Formula; Symmetry; Theory; Remark; Energy of mixing from Sc3YN4 and In3YN4 in the P21/m structure [meV/atom]
Sc3In3Y2N8; Pm; LDA; doubtful: it includes the strain energy of another functional's geometry; 44.52